Bi2CuZr6 (P-62m, No. 189) by DFT-r2SCAN -> computed band gap 0.0 eV